{"compound": "Al7As2Sb5", "space_group": "R3m, No. 160", "method": "DFT-LDA", "volume [A^3/atom]": 27}
{"compound": "TaV2MoSe6", "space_group": "R3", "system": "+2.25% biaxial strain in the (0001) plane, other dimensions held", "method": "revTPSS", "remark": "doubtful", "largest local spin magnetic moment μ_spin [Bohr magnetons]": 2.133}